CCSD(T)//ωB97X-D3(BJ) gives the gas-phase dissociative ionization e⁻ + TeCl(OMe) → TeCl⁺ + OCH3 + 2 e⁻ (remark: not checked against measurements) a 0 K thermochemical threshold energy of 11.15 eV.
r2SCAN-D4//ωB97X-D3(BJ) gives the gas-phase DI process e⁻ + AgCl(CO) → 2e⁻ + AgCl⁺ + CO (remark: not checked against measurements) a 0 K thermochemical threshold energy of 11.36 eV.
B2GP-PLYP-D3(BJ)//ωB97X-D3(BJ) gives the gas-phase dissociative electron attachment e⁻ + InMe2(SiMe3) → InMe(SiMe3) + CH3⁻ (remark: not checked against measurements) a 0 K thermochemical threshold energy of 2.62 eV.
B2GP-PLYP-D3(BJ)//ωB97X-D3(BJ) gives the gas-phase reaction e + Au(C₂H₄) → Au⁺ + C₂H₄ + 2e (remark: not checked against measurements) a 0 K thermochemical threshold energy of 9.79 eV.
r2SCAN-D4//ωB97X-D3(BJ) gives the GeBr + H⁺ + 2e⁻ channel in the electron ionization of gas-phase GeHBr (remark: not checked against measurements) a 0 K thermochemical threshold energy of 16.30 eV.
PBE0-D3(BJ)//ωB97X-D3(BJ) gives the gas-phase dissociative ionization e⁻ + W(NtBu)(NMe2)2 → W(NtBu)(NMe2)⁺ + NMe2 + 2 e⁻ (remark: not checked against measurements; a ground state's spin is unsure) a 0 K thermochemical threshold energy of 10.02 eV.
ωB97M-V//ωB97X-D3(BJ) predicts that the gas-phase ion-pair formation e⁻ + H2SO4 → SO2(OH)⁺ + OH⁻ + e⁻ (parent molecule: sulfuric acid) (remark: not checked against measurements) has a 0 K thermochemical threshold energy of 11.70 eV.
B2GP-PLYP-D3(BJ)//ωB97X-D3(BJ) predicts that the Ru(PH₃)⁻ + CO channel of dissociative attachment to Ru(CO)(PH₃) in the gas phase (remark: not checked against measurements; a ground state's spin is unsure) has a 0 K thermochemical threshold energy of 1.72 eV.
B2GP-PLYP-D3(BJ)//ωB97X-D3(BJ) predicts that the gas-phase DEA reaction WOI + e⁻ → WI⁻ + O (remark: not checked against measurements; a ground state's spin is unsure) has a 0 K thermochemical threshold energy of 6.07 eV.
CCSD(T)//ωB97X-D3(BJ) gives the gas-phase dissociative ionization e⁻ + TaH2Cl2 → TaHCl2 + H⁺ + 2 e⁻ (remark: not checked against measurements) a 0 K thermochemical threshold energy of 16.57 eV.
ωB97M-V//ωB97X-D3(BJ) predicts that the gas-phase dissociative electron attachment e⁻ + ZnEtF → ZnEt⁻ + F (remark: not checked against measurements) has a 0 K thermochemical threshold energy of 4.70 eV.
ωB97M-V//ωB97X-D3(BJ) predicts that the gas-phase dissociative ionization e⁻ + P(iPr)Cl2 → PCl2⁺ + iPr + 2 e⁻ (remark: not checked against measurements) has a 0 K thermochemical threshold energy of 11.33 eV.
B2GP-PLYP-D3(BJ)//ωB97X-D3(BJ) gives the gas-phase ion-pair formation e⁻ + Ti(NH2)(NMe2) → Ti(NMe2)⁺ + NH2⁻ + e⁻ (remark: not checked against measurements; a structure keeps a stray imaginary mode; an electronic state is unsure) a 0 K thermochemical threshold energy of 9.34 eV.
PBE0-D3(BJ)//ωB97X-D3(BJ) predicts that electron-impact ion-pair formation from gas-phase RuClBr₂ giving RuClBr⁺ and Br⁻ (remark: not checked against measurements) has a 0 K thermochemical threshold energy of 8.20 eV.
r2SCAN-D4//ωB97X-D3(BJ) predicts that the gas-phase dissociative ionization e⁻ + Ga(NEt2)2 → Ga(NEt2)⁺ + NEt2 + 2 e⁻ (remark: not checked against measurements) has a 0 K thermochemical threshold energy of 8.17 eV.
B2GP-PLYP-D3(BJ)//ωB97X-D3(BJ) gives the gas-phase dissociative electron attachment e⁻ + SnOBr → SnBr⁻ + O (remark: not checked against measurements) a 0 K thermochemical threshold energy of 1.91 eV.
CCSD(T)//ωB97X-D3(BJ) predicts that the gas-phase dissociative ionization e⁻ + MoH2F4 → MoHF4⁺ (rearranged) + H + 2 e⁻ (remark: not checked against measurements; lacks the spin-orbit correction) has a 0 K thermochemical threshold energy of 10.95 eV.
PBE0-D3(BJ)//ωB97X-D3(BJ) predicts that the dissociation of gas-phase AlH₃(OH₂) on electron capture into neutral H and a loose fragment complex of overall formula AlH₂(OH₂)⁻ (remark: not checked against measurements) has a 0 K thermochemical threshold energy of 2.62 eV.
r2SCAN-D4//ωB97X-D3(BJ) gives the gas-phase dissociative ionization e⁻ + AlMe2(GeH3) → AlMe2 + GeH3⁺ + 2 e⁻ (remark: not checked against measurements) a 0 K thermochemical threshold energy of 10.98 eV.
CCSD(T)//ωB97X-D3(BJ) predicts that the CBr₃ + F⁺ + 2e⁻ channel in the electron ionization of gas-phase CFBr₃ has a 0 K thermochemical threshold energy of 21.73 eV.
PBE0-D3(BJ)//ωB97X-D3(BJ) gives the gas-phase dissociative ionization e⁻ + RuMe(CO) → RuMe⁺ + CO + 2 e⁻ (remark: not checked against measurements; a ground state's spin is unsure) a 0 K thermochemical threshold energy of 9.63 eV.
ωB97M-V//ωB97X-D3(BJ) gives dissociative attachment of an electron to an isolated SnF₄(py) molecule to give SnF₃(py) and an atomic fluorine anion (py: pyridine) (remark: not checked against measurements) a 0 K thermochemical threshold energy of 1.45 eV.
B2GP-PLYP-D3(BJ)//ωB97X-D3(BJ) predicts that the gas-phase dissociative electron attachment e⁻ + AsH(OMe) → As(OMe) + H⁻ (remark: not checked against measurements) has a 0 K thermochemical threshold energy of 2.25 eV.
r2SCAN-D4//ωB97X-D3(BJ) predicts that the gas-phase dissociative ionization e⁻ + Hf(NMe2)(OMe) → Hf(OMe)⁺ + NMe2 + 2 e⁻ (remark: not checked against measurements) has a 0 K thermochemical threshold energy of 9.68 eV.